{"compound": "SiP2O7", "space_group": "P63/m", "method": "LDA", "harmonic mean of the directional hole effective masses [mₑ]": 1.808}